Calculated properties

When ordered Cs0.5K0.5Cl in R-3m, No. 166 is calculated with PBE0@PBE, the calculated band gap is 7.11 eV.